Crystal	Symmetry	System	Theory	V/N [Å3/atom]
ScGaMgO4	R3m	+4.5% isotropic strain within the (10-10) plane	GGA-PBE	12.2